Simulation summary

Crystal  System  Method  Remark  Result
m-phase ZrO2 (P21/c) with a silicon content of 6.25% of all cations  coherent with the (001) plane of the polar phase at -1% biaxial strain, in its own most stable orientation, one SQS supercell (Zr30Si2O64)  r2SCAN  not checked against measurements; the monoclinic phase is strongly distorted  computed band gap (counting any defect levels) 4.41 eV
Zn/Sn co-substituted wurtzite GaN with cation-site fractions of 8.33% Zn and 8.33% Sn  unstressed, disorder represented by a single Ga40Zn4Sn4N48 quasirandom cell  r2SCAN  the same calculation in HSE06 missed its lab check  computed band gap (counting any defect levels) 1.43 eV
wurtzite-structure AlN with 33.3% of its cation sites occupied by La  (0001) film, biaxial strain ε = -3%, one quasi-random cation arrangement in an Al32La16N48 cell  r2SCAN  the same calculation in HSE06 missed its lab check  computed band gap (counting any defect levels) 2.31 eV
germanium-doped tetragonal ZrO2 (P42/nmc) at 6.25% cation substitution, dopants stacked in consecutive adjacent cation planes normal to the polar structure's c axis  Zr30Ge2O64 periodic cell, no epitaxial constraint, relaxed lattice  HSE06 on r²SCAN+rVV10 geometries  not checked against measurements  computed band gap (counting any defect levels) 5.79 eV
polar orthorhombic (Pca21) Hf0.5Zr0.5O2 with Gd on 6.25% of the cation sites and compensating vacancies on 1.56% of the O sites  (001) film at -3% biaxial strain, one quasi-random Hf15Zr15Gd2O63 cell, uniform polarization reversal through the tetragonal structure  HSE06 on r²SCAN+rVV10 geometries  4f levels left out  computed band gap (at the transition state) 5.07 eV
Mg/Si co-substituted wurtzite AlN with cation-site fractions of 16.7% Mg and 16.7% Si  (0001) film, biaxial strain ε = -3%, one quasi-random cation arrangement in an Al32Mg8Si8N48 cell  LDA  the same calculation in HSE06 missed its lab check  computed band gap (counting any defect levels) 3.17 eV
P21/c ZrO2 with 6.25% of the cations replaced by Sr, charge-balanced by O vacancies at 3.12% site concentration  coherent with the (001) plane of the polar phase at 0% biaxial strain, in its own most stable orientation, one SQS supercell (Zr30Sr2O62)  r2SCAN  not checked against measurements  computed band gap (counting any defect levels) 3.81 eV
polar orthorhombic (Pca21) Hf0.75Zr0.25O2  stress-free, one quasi-random Hf24Zr8O64 cell  HSE06 on r²SCAN+rVV10 geometries  -  computed band gap 5.82 eV
wurtzite-structure GaN with 50% of its cation sites occupied by Sc  (0001) film, biaxial strain ε = -3%, one quasi-random cation arrangement in a Ga24Sc24N48 cell  HSE06 on r²SCAN+rVV10 geometries  this method missed its lab check  computed band gap (counting any defect levels) 4.23 eV
antipolar orthorhombic (Pbca) Hf0.5Zr0.5O2 with Lu on 12.5% of the cation sites and compensating vacancies on 3.12% of the O sites  stress-free, one quasi-random Hf14Zr14Lu4O62 cell  r²SCAN+rVV10  not checked against measurements  computed band gap (counting any defect levels) 4.21 eV
perovskite-type SrTiO3/SrSnO3 superlattice with (111) interfaces  P21/c symmetry, alternating blocks of 1 and 1 cation planes, mechanically free  DD-PBE0 on r²SCAN+rVV10 geometries  not checked against measurements  computed band gap 5.09 eV
Ce-doped tetragonal ZrO2 (P42/nmc) with 3.12% of the cation sites substituted  unstressed, disorder represented by a single Zr31CeO64 quasirandom cell  HSE06  not checked against measurements  computed band gap (counting any defect levels) 4.45 eV
HfO2 (polar orthorhombic Pca2₁) doped with Mg on 3.12% of the cation sublattice and charge-balanced by vacancies on 1.56% of O sites  coherent with the (111) plane of the polar phase at -3% biaxial strain, in its own most stable orientation, one SQS supercell (Hf31MgO63)  HSE06 on r²SCAN+rVV10 geometries  not checked against measurements  computed band gap (counting any defect levels) 5.42 eV
wurtzite Ga0.75Sc0.25N with Lu on 12.5% of the cation sites  stress-free, one quasi-random Ga30Sc12Lu6N48 cell  HSE06 on r²SCAN+rVV10 geometries  this method missed its lab check  computed band gap (counting any defect levels) 3.51 eV
ZrO2:(In,Nb) in the polar Pca2₁ phase, on 12.5% and 12.5% of cation sites respectively  zero pressure, single Zr24In4Nb4O64 SQS realization, uniform (no nucleation or domain walls) switching through the tetragonal phase  HSE06 on r²SCAN+rVV10 geometries  -  computed band gap (at the transition state) 4.71 eV
AcBbA BcCaB-stacked α-In2Se3 bilayer with the fourfold-coordinated sides facing inward  biaxial strain ε = -4%, site order: bottom to top, uppercase = anion  LDA  not checked against measurements; a layer's own planes slip at some shifts, so it may keep its form only by symmetry  computed band gap 0.42 eV
tetragonal (P42/nmc) Hf0.5Zr0.5O2:Sr with Sr at a cation-site fraction of 3.12% and compensating V_O at an O-site fraction of 1.56%  coherent with the (111) plane of the polar phase at +1% biaxial strain, in its own most stable orientation, one SQS supercell (Zr16Hf15SrO63)  LDA  not checked against measurements; the tetragonal cell is distorted, and is tetragonal only on average  computed band gap (counting any defect levels) 4.01 eV
(V, N)-codoped HfO2 in the antipolar Pbca structure (6.25% cation and 3.12% anion substitution, respectively)  unstressed, disorder represented by a single Hf30V2O62N2 quasirandom cell  HSE06 on r²SCAN+rVV10 geometries  not checked against measurements  computed band gap (counting any defect levels) 3.85 eV
Zn/Hf co-substituted wurtzite GaN with cation-site fractions of 12.5% Zn and 12.5% Hf  unstressed, disorder represented by a single Ga36Zn6Hf6N48 quasirandom cell  r²SCAN+rVV10  the same calculation in HSE06 missed its lab check  computed band gap (counting any defect levels) 1.67 eV
P21/c ZrO2 with 6.25% of the cations replaced by Mn, charge-balanced by O vacancies at 3.12% site concentration  unstressed, disorder represented by a single Zr30Mn2O62 quasirandom cell  HSE06 on r²SCAN+rVV10 geometries  not checked against measurements  computed band gap (counting any defect levels) 3.74 eV
rock-salt MgO  (001) film at -2% biaxial strain, space group I4/mmm  DD-PBE0 on r²SCAN+rVV10 geometries  not checked against measurements  computed band gap 8.39 eV
an SnS-type monolayer of SnSe  at -1% biaxial strain, relaxed from a polar start  HSE06 on r²SCAN+rVV10 geometries  not checked against measurements  computed band gap 1.49 eV
the 180° domain wall on (21-30) in wurtzite ZnO  an IDB* with a kink every 2½ cells, whose step moves those kinks, at +4% biaxial strain across the polar axis  HSE06 on r²SCAN+rVV10 geometries  not checked against measurements; small changes of the gap are unreliable  computed band gap (of a single domain, on the supercell's k-mesh) 2.50 eV; computed band gap (with the walls, on the supercell's k-mesh) 2.50 eV; valence band maximum referenced to the monodomain VBM 0.01 eV; CBM relative to the single-domain CBM 0.01 eV
monoclinic HfO2 of space group P21/c doped with Nb at a 6.25% cation-site fraction and N at a 3.12% anion-site fraction  unstressed, disorder represented by a single Hf30Nb2O62N2 quasirandom cell  r²SCAN+rVV10  not checked against measurements  computed band gap (counting any defect levels) 3.54 eV